| formula | symmetry | method | result | expt. |
|---|---|---|---|---|
| ferrous molybdate | F-43m | r2SCAN | formation energy -1.83 eV/atom | FeMoO4 (phase not stated): formation enthalpy -257 kcal/mol (298 K) |
| Pr2Tc2O7 | Fd-3m | r2SCAN | formation energy -2.62 eV/atom | - |
| Sc2YLaO6 | P2_1/m | PBE | formation energy -3.51 eV/atom | - |
| BiSrK | P4/nmm | r²SCAN+rVV10 | ρ_calc 4.13 g/cm^3; signed distance to the hull of all other phases (positive above) 55 meV/atom; crystal binding energy relative to isolated atoms 2.63 eV/atom | - |